First-principles data

PH3 on clean β-Mo2N(001) (coverage 0.69 per nm², reacted: split into PH (on Mo) and 2 × H (on Mo), 2 P-H bonds opened) was studied in vdW-DF2 (remark: the same calculation in r2SCAN+rVV10 missed its lab check; the surface is metastable, as it has a lower form; other products may be lower), where its reactive adsorption energy relative to the gas-phase molecule (negative = exothermic) equals -1.88 eV.
Within rev-vdW-DF2//r2SCAN+rVV10, adsorbed CF2 on a bare monoclinic ZrO2 (-111) surface (coverage 0.75 per nm², reacted: split into CF (on O and Zr) and F (on Zr), 1 C-F bond opened) (remark: not checked against measurements; other products may be lower) is found to have a reactive adsorption energy relative to the gas-phase molecule (negative = exothermic) of -3.05 eV.
Within rev-vdW-DF2//r2SCAN+rVV10, HCl precursor or reactant on an unpassivated α-Al2O3(1-102) surface (coverage 0.82 per nm², reacted: split into Cl (on Al) and H (on O), 1 Cl-H bond opened) (remark: not checked against measurements; other products may be lower) is found to have a reactive adsorption energy relative to the gas-phase molecule (negative = exothermic) of -1.87 eV.
Within HSE06-D3//r2SCAN+rVV10, clean GaN(10-10) with adsorbed SiCl4 (coverage 1.01 per nm², reacted: split into SiCl3 (on Ga and N) and Cl (on Ga), 1 Si-Cl bond opened) (remark: not checked against measurements; other products may be lower) is found to have a reactive adsorption energy relative to the gas-phase molecule (negative = exothermic) of -3.32 eV.
PhSH adsorbed on bare Co(0001) (coverage 1.19 per nm², reacted: split into C6H5S (on Co) and H (on Co), 1 S-H bond opened) was studied in r2SCAN+rVV10 (remark: this method missed its lab check; other products may be lower), where its reactive adsorption energy relative to the gas-phase molecule (negative = exothermic) equals -3.75 eV.
Ga(NMe2)3 adsorbed on hydroxylated β-Ga2O3(010), with 5.8 terminal OH and 5.8 bridging OH per nm² (coverage 0.73 per nm², reacted: GaC6H19N3 (with H from the surface, on Ga and O)) was studied in RPBE-D3//r2SCAN+rVV10 (remark: not checked against measurements; counts from the monomer, though the vapour can be largely dimers; other products may be lower), where its reactive adsorption energy relative to the gas-phase molecule (negative = exothermic) equals -2.36 eV.
Within RPBE-D3//r2SCAN+rVV10, COS on low-cristobalite SiO2(101) with OSiMe3 and OH densities of 2.4 and 2.4 per nm², respectively (coverage 0.61 per nm², reacted: C2H3SO (with CH3 from the surface, on Si)) (remark: not checked against measurements; one of several forms of this termination; other products may be lower) is found to have a reactive adsorption energy relative to the gas-phase molecule (negative = exothermic) of -0.53 eV.
Within r2SCAN+rVV10, CF3COOH adsorbed on clean Si(100)-(2×2), primitive cell, buckled dimers (coverage 0.85 per nm², reacted: split into C2O2F3 (on Si) and H (on Si), 1 O-H bond opened) (remark: this method missed its lab check; other products may be lower) is found to have a reactive adsorption energy relative to the gas-phase molecule (negative = exothermic) of -2.97 eV.
GaMe3 adsorbed on bare θ-TaN(0001), ending in Ta (coverage 1.12 per nm², reacted: split into GaCH3 (on Ta), CH2 (on Ta), H (on Ta) and CH3 (on Ta), 2 Ga-C and 1 C-H bonds opened) was studied in r2SCAN+rVV10 (remark: this method missed its lab check; the surface is metastable, as it has a lower form; other products may be lower), where its reactive adsorption energy relative to the gas-phase molecule (negative = exothermic) equals -6.36 eV.
GaEt3 adsorbed on bare Ge(100), with buckled dimers (p(2×2)) (coverage 0.78 per nm², reacted: split into GaC4H10 (on Ge) and C2H5 (on Ge), 1 Ga-C bond opened) was studied in RPBE-D3//r2SCAN+rVV10 (remark: the same calculation in r2SCAN+rVV10 missed its lab check; other products may be lower), where its reactive adsorption energy relative to the gas-phase molecule (negative = exothermic) equals -1.85 eV.
CF2 on a fluorinated rutile SnO2(110) slab with 4.7 terminal and 4.7 bridging F per square nanometre (coverage 0.78 per nm², reacted: CF4 (with F2 from the surface, unbound)) was studied in RPBE-D3//r2SCAN+rVV10 (remark: not checked against measurements; electrons probably enter the slab's conduction band, so it's sensitive to the cell and method; depends on the slab's thickness; other products may be lower), where its reactive adsorption energy relative to the gas-phase molecule (negative = exothermic) equals -1.46 eV.
SiMeCl3 adsorbed on bare W(110) (coverage 0.88 per nm², reacted: split into SiCH3 (on W) and 3 × Cl (on W), 3 Si-Cl bonds opened) was studied in r2SCAN+rVV10 (remark: this method missed its lab check; other products may be lower), where its reactive adsorption energy relative to the gas-phase molecule (negative = exothermic) equals -5.26 eV.
Within HSE06-D3//r2SCAN+rVV10, Hf(NMe2)4 adsorbed on hydroxylated bixbyite In2O3(111), with 3.4 bridging OH per nm² (coverage 0.56 per nm², reacted: HfC8H25N4 (with H from the surface, on In and O)) (remark: not checked against measurements; other products may be lower) is found to have a reactive adsorption energy relative to the gas-phase molecule (negative = exothermic) of -2.68 eV.
Within HSE06-D3//r2SCAN+rVV10, atomic O adsorbed on β-Si3N4(0001) with 6.0 Cl and 6.0 NH per nm² (coverage 0.67 per nm², reacted: OCl (with Cl from the surface, on Si)) (remark: not checked against measurements; other products may be lower) is found to have a reactive adsorption energy relative to the gas-phase molecule (negative = exothermic) of -2.59 eV.
Within vdW-DF2, CF2 on clean Ti(0001) (coverage 0.84 per nm², reacted: split into C (on Ti) and 2 × F (on Ti), 2 C-F bonds opened) (remark: the same calculation in r2SCAN+rVV10 missed its lab check; other products may be lower) is found to have a reactive adsorption energy relative to the gas-phase molecule (negative = exothermic) of -9.43 eV.
H2S adsorbed on the clean anatase TiO2(001) surface (coverage 0.78 per nm², reacted: split into SH (on Ti) and H (on O), 1 S-H bond opened) was studied in r2SCAN+rVV10 (remark: not checked against measurements; the real surface's reconstruction is left out; other products may be lower), where its reactive adsorption energy relative to the gas-phase molecule (negative = exothermic) equals -1.67 eV.